Simulation summary

Within PET-OMat-S (machine-learned potential), Al₆Cu₂MoNb₃ (P3m1, no. 156) is found to have a shear modulus (Hill average) of 93.67 GPa, a Young's modulus (Hill average) of 231.0 GPa, a highest zone-centre vibration of the computed cell of 527.5 cm⁻¹, an energy of mixing from Nb2CuAl3 and Mo2CuAl3 in the P63/mmc structure of 0.315 meV/atom, a Poisson's ratio (Hill average) of 0.233 and a longitudinal speed of sound in a polycrystal of 6.642 km/s.